Calculated properties

We ran vdW-DF-C09 on a neutral Si interstitial in LaSi2TaO8 [I-4] (24-atom cell) and found that its cell spin magnetic moment is 0.003 μB.

We ran hybrid DFT (HSE06) on a substitutional S impurity at the F site (S(F)) (next to 2 Ni and 1 Zn) in orthorhombic SrNi2ZnF8 [No. 65] (1 in 32) and found that its cell spin magnetic moment is 17 μB and its maximum site-projected spin moment is 1.807 μB.

We ran DFT (r2SCAN) on a neutral Cr-on-Al antisite in CrAl [Fd-3m] (32-atom cell) (remark: doubtful) and found that its cell spin magnetic moment is 2.999 μB and its maximum site-projected spin moment is 3.215 μB.

When a neutral vacancy on the Eu sublattice (V(Eu)) in trigonal Eu2H3Cl [No. 164] (24-atom cell) is calculated with DFT-PBEsol, the cell spin magnetic moment is 47 μB and the maximum site-projected spin moment is 6.511 μB.

When a neutral vacancy on the Zn sublattice (V(Zn)) (site 1 of 2) in monoclinic MgCdZn2Te4 [No. 6] (32-atom cell) is calculated with DFT (r2SCAN) (remark: doubtful: the moment doesn't fit the electron count, so bands are partly filled on this k-mesh), the cell spin magnetic moment is 1 μB and the maximum site-projected spin moment is 0.134 μB.

We ran DFT (r2SCAN) on a substitutional Ni impurity at the In site (Ni(In)) in CuAu-type CuInS2 (1 in 8) (remark: doubtful: the moment doesn't fit the electron count, so bands are partly filled on this k-mesh) and found that its cell spin magnetic moment is 2.889 μB and its maximum site-projected spin moment is 1.354 μB.

When a substitutional B impurity at the O site (B(O)) in cubic perovskite BaFeO3 (1 in 24) is calculated with hybrid DFT (HSE06), the cell spin magnetic moment is 35 μB and the maximum site-projected spin moment is 4.037 μB.

We ran vdW-DF-C09 on a substitutional Mg impurity at the Ti site (Mg(Ti)) in LiNbO3-type ZnTiO3 [No. 161] (12.5% Mg) (remark: doubtful: the moment doesn't fit the electron count, so bands are partly filled on this k-mesh) and found that its cell spin magnetic moment is 1.89 μB and its maximum site-projected spin moment is 0.151 μB.

When a neutral vacancy on the Hg sublattice (V(Hg)) (site 1 of 2) in trigonal Cd2HgSeTe2 [No. 156] (36-atom cell) is calculated with DFT (r2SCAN) (remark: doubtful), the cell spin magnetic moment is 0.267 μB and the maximum site-projected spin moment is 0.055 μB.

We ran DFT-PBEsol on a substitutional Cd impurity at the Pd site (Cd(Pd)) (site 2 of 4) in tetragonal Pd9NiSn2 [No. 123] (2.78% Cd) (remark: doubtful) and found that its cell spin magnetic moment is 4.005 μB.

We ran DFT-PBEsol on a substitutional Re impurity at the Mn site (Re(Mn)) in Ruddlesden–Popper Ca3Mn2O7 [No. 36] (1 in 8) (remark: not the ground state; doubtful: the moment doesn't fit the electron count, so bands are partly filled on this k-mesh) and found that its cell spin magnetic moment is 20.45 μB and its maximum site-projected spin moment is 2.581 μB.

We ran DFT (r2SCAN) on a neutral vacancy on the Sn sublattice (V(Sn)) in tetragonal SnGeSi4N8 [No. 82] (56-atom cell) and found that its cell spin magnetic moment is 4 μB.